Calculations on the Mo vacancy in C11b-MoSi2(101) (Si termination) (bulk-terminated, minimum-surface-energy termination) with RPBE + transition-state theory with r²SCAN vibrations (remark: the same calculation in r2SCAN missed its lab check on pure metals' adatoms; its lowest form is Si vacancy plus Si on Mo's site; a lower path may exist; may depend on the cell's size; may not be converged with the cell's size; uses lower magnetic states in which it wasn't relaxed; this ideal face wouldn't be stable in equilibrium; an unusually large prefactor, for which the harmonic approximation is untested) yield a log10 of the defect diffusivity perpendicular to [010] in cm²/s at 300 °C of -31.4, a decimal logarithm of the thickness-weighted surface mass diffusivity δD in cm³/s at 100 °C, across [010], in the stoichiometric crystal of -63.7, a decimal logarithm of the thickness-weighted surface mass diffusivity δD in cm³/s at 300 °C, across [010], in the stoichiometric crystal of -43.8 and a decimal logarithm of the thickness-weighted surface mass diffusivity δD in cm³/s at 400 °C, across [010], in the stoichiometric crystal of -38.2.